Computed values

With HSE06 ΔSCF on r2SCAN+rVV10 geometries, we obtain for an N atom (in C6H16MoN3; bonded to C and Mo) of the adsorbed product of the step O-Mo(NtBu)2(NMe2)* → O-Mo(NtBu)(NMe2)(NH)* + Me2C=CH2 (earlier: Mo(NtBu)2(NMe2)2 binds at O-H and loses NMe2 as HNMe2) on hydroxylated α-cristobalite SiO2(101) (single silanols, 4.9 OH/nm²) (adsorbed at an areal density of 0.61/nm²) (remark: its lab check passed, but had no case like this; the product may have lower forms) a core-level N 1s binding energy (from the vacuum level of the adsorbate-free surface, calibrated to one measured line) of 403.35 eV.
Calculations on OH adsorbate on Mo3Si(110), Si-terminated with optB88-vdW//rev-vdW-DF2 (remark: the same calculation in rev-vdW-DF2 missed its lab check) yield a formation energy (against H2O(g) and H2(g)) of -0.86 eV.
Calculations on Ca-substituted wurtzite ZnO (25% cation-site substitution) ((0001) film, equibiaxial strain +1%, one SQS realization, cell contents Zn36Ca12O48) with PBEsol (remark: not checked against measurements) yield a longitudinal sound speed along c at open circuit of 5.73 km/s.
Calculations on an isolated pair of neutral O and La atoms (lowest electronic state found) with scalar-relativistic r2SCAN (remark: the basis may hold a barely bound electron too tightly) yield an energy of the next electron configuration found above the lowest (0.35 Å apart) of 0.29 eV.
Calculations on the dissociation of adsorbed SiClI3 into adsorbed SiClI2 and I on Si/Ti-terminated C54 TiSi2(131) (a < b < c setting) with r2SCAN+rVV10//rev-vdW-DF2 (remark: the same calculation in rev-vdW-DF2 missed its lab check; it probably has a faster way to split; no saddle, as the path falls straight to the products; a reactant or product has no intact minimum) yield an energy of the proposed path's top relative to the gas-phase reactant of -2.73 eV.
Calculations on the aqueous cleavage of the Ge-O bond of GeCl3-OGeH3 (a cluster model of GeO2) by OH⁻ (3 further explicit waters, etchant at 1 mol/L, associative path) with LC-ωPBE-D3(BJ)/SMD//B3LYP-D4 (remark: this method missed its lab check) yield a Gibbs energy barrier at 25 °C (largest rise from the reactants or any minimum reached first) of 50.1 kJ/mol and a log10 of the Eyring rate per bond in s⁻¹ (25 °C, 1 mol/L of etchant) of 4.0.
Calculations on single Fe atom on freestanding 1T-HfSe2 monolayer with one Se vacancy in the top Se layer (adsorbed from above) with r2SCAN+rVV10 yield a Bader charge of Fe of -0.05 e, a Hirshfeld moment of Fe of 3.06 μB, a net spin moment of 2 μB, a shortest Fe-Se distance of 2.56 Å and a shortest Fe-Hf distance of 2.68 Å.
With optB88-vdW//rev-vdW-DF2, we obtain for CH3Cl adsorbed on Al-terminated theta-CuAl2(001) (remark: the same calculation in rev-vdW-DF2 missed its lab check) an adsorption energy (negative if bound) of -0.36 eV and a formation energy (against CH4(g), HCl(g) and H2(g)) of 0.47 eV.
Calculations on Cr on Ga's site in InGaZnO4 (P2/m) (Ga and Zn ordered in rows, charge +1, spin 1, about Cs symmetry, nucleus: Ga with 4 O at 1.87 to 1.88 Å, 3.18 Å from the atom with the most spin) with PBEsol on HSE06 geometries yield a quadrupole coupling eQVzz/h of ⁶⁹Ga of 8.59 MHz and a net spin on the atom (in its Voronoi cell) of 0.008 electrons.
With harmonic transition-state theory on rev-vdW-DF2, we obtain for *CH3CH + *O → *CH2CH + *OH on W(110) (remark: this method missed its lab check on barriers) a log10 of the forward rate constant in s⁻¹ (200 °C, per site at unit coverages) of -0.9, a log10 of the forward rate constant in s⁻¹ (300 °C, per site at unit coverages) of 1.6, a log10 of the forward rate constant in s⁻¹ (400 °C, per site at unit coverages) of 3.3 and a log10 of the backward rate constant in s⁻¹ (300 °C, per site at unit coverages) of 5.6.
With r2SCAN+rVV10, we obtain for Ru(EtCp)2 adsorbed on bare cubic TaN(100), distorted (coverage 0.65 per nm², intact) (remark: this method missed its lab check; the thin slab distorts; the surface is metastable, as it has a lower form) an adsorption energy (negative if bound) of -1.18 eV.
Calculations on the gas-phase reaction AlH3 + H2O → AlH2(OH) + H2 with r2SCAN-D4//PBE0-D3(BJ) (remark: not checked against measurements) yield a reaction enthalpy at 298 K of -135.5 kJ/mol.
Calculations on an isolated neutral P–Kr atom pair (CM-frame energies, classical scattering off the repulsive wall of the lowest electronic state found) with scalar-relativistic CCSD(T) (remark: not checked against measurements) yield a momentum-transfer cross section (at 100 eV) of 3.98 Å², a momentum-transfer cross section (at 300 eV) of 2.25 Å², a momentum-transfer cross section (at 1000 eV) of 1.08 Å² and a momentum-transfer cross section (at 3000 eV) of 0.503 Å².
Calculations on amorphous indium zinc oxide (In:Zn = 5:1 in atomic ratio) with interstitial hydrogen (charge +1, hydroxyl O bonded to Zn at 2.04 Å and In at 2.23 and 2.36 Å, next O at 1.75 Å from H) with r2SCAN (remark: a learned potential made the glass; this method's wavenumbers just missed their lab check) yield a harmonic O-H stretch wavenumber of 3177 cm-1, a O-H bond length of 0.992 Å and a Bader charge of H of 0.60 e.
With B3LYP-D4/C-PCM, we obtain for the first transition state in the aqueous cleavage of the Zr-O bond of Zr(OH)3-OSi(OH)3 (a cluster model of a silicate of Zr) by HF2⁻ (3 further explicit waters, etchant at 1 mol/L, a path on which the metal first binds the new group; at this point: Zr-F forms) a Zr-O distance (bond to the leaving group) of 2.039 Å, a magnitude of the imaginary frequency of 84 cm-1, a Zr-F distance (forming bond) of 2.861 Å and an angle between the forming bond and the bond to the leaving group of 75 degrees.
With ωB97X-D3(BJ), we obtain for gaseous RuH(N(SiH3)2)(C2H5)Cp(CO) (remark: a species has a lower, rearranged form) a dipole moment of 5.60 D.
Calculations on gaseous SnH(OMe)3 (name: hydridotrimethoxotin) with ωB97M-V//ωB97X-D3(BJ) (remark: not checked against measurements) yield a vertical ionization energy of 10.02 eV, an adiabatic ionization energy of 9.18 eV, an adiabatic electron affinity of 0.70 eV and an anion vertical detachment energy of 2.38 eV.
Calculations on the reaction MoCl5 → MoCl4* + Cl* at a full inhibitor layer of (dimethylamino)trimethylsilane (bound by SiMe3(NMe2) + H* → SiC3H9* + C2H7N; 2.7 per nm²) on amorphous WO3, OH coverage 4.1 nm⁻² (native WOx model) (1.46 nm² supercell, gas pressure 10 Pa) with transition-state theory on HSE06-D3(BJ)//r2SCAN+rVV10 (remark: not checked against measurements; a higher saddle may lie on the way; an unconfirmed saddle; one patch of a glass that a learned potential made; with estimated vibrations) yield a Arrhenius activation energy of the reaction from the adsorbed state (400 °C) of 1.03 eV, a log10 of the rate constant of the reaction from the adsorbed state in s⁻¹ (400 °C) of 3.4 and a log10 of the forward rate per site in s⁻¹, ignoring the reverse reaction (400 °C) of -5.4.
With ωB97M-V/C-PCM//B3LYP-D4, we obtain for the aqueous cleavage of the Si-O bond of Si(OSiH3)2Cl-OSiH3 (a cluster model of SiO2) by water (3 further explicit waters, in pure water, associative path) (remark: this method missed its lab check; the change with temperature is unreliable) a log10 of the Eyring rate per bond in s⁻¹ (80 °C, in pure water) of 0.2 and a log10 of the Eyring rate per bond in s⁻¹ (160 °C, in pure water) of 0.7.
Calculations on the reaction Sn(NH2)3(g) → Sn(NH2)2(g) + NH2(g) with PBE0-D3(BJ)//ωB97X-D3(BJ) (remark: not checked against measurements) yield a bond dissociation energy at 0 K of 1.26 eV.
With r2SCAN, we obtain for N on Si's site in β-Si3N4 (P63/m) (net spin 1 μB at charge 0 and 0 μB at charge -1, in a metastable form at charge 0) (remark: such values missed their lab check) a relaxation energy (charge 0, from the geometry of charge -1) of 0.67 eV, a Huang Rhys factor (charge 0, from the geometry of charge -1) of 8.3, an effective phonon energy (charge 0, along the 0/-1 configuration coordinate) of 70 meV, a relaxation energy (charge -1, from the geometry of charge 0) of 0.82 eV, a Huang Rhys factor (charge -1, from the geometry of charge 0) of 9.2 and an effective phonon energy (charge -1, along the 0/-1 configuration coordinate) of 80 meV.
Calculations on gaseous W(N2) (name: (dinitrogen)tungsten) with ωB97M-V//ωB97X-D3(BJ) (remark: a ground state's spin is unsure) yield a change in the cation's energy on relaxing from the neutral's geometry of -0.05 eV.
Calculations on an isolated pair of neutral He and Os atoms (lowest electronic state found, relative to the separate atoms) with scalar-relativistic r2SCAN (remark: not checked against measurements; lacks spin-orbit coupling, which matters here) yield an interaction energy (0.6 Å apart) of 141.3 eV, an interaction energy (0.7 Å apart) of 81.94 eV, an interaction energy (0.8 Å apart) of 48.79 eV, an interaction energy (0.9 Å apart) of 29.31 eV, an interaction energy (1 Å apart) of 17.59 eV and an interaction energy (1.1 Å apart) of 10.53 eV.
Calculations on mitrofanovite Pt3Te4 (R-3m, #166) (r2SCAN-optimized geometry) with PBEsol (remark: without dispersion, so weakly bound layers or chains may lie too far apart) yield a ballistic conductance per area (across the (0001) plane) of 0.252 ×10¹⁵ S/m², a ballistic conductance per area (across the (10-10) plane) of 0.418 ×10¹⁵ S/m², a ballistic conductance per area (across the (11-20) plane) of 0.414 ×10¹⁵ S/m² and a ballistic conductance per area (across the (10-11) plane) of 0.419 ×10¹⁵ S/m².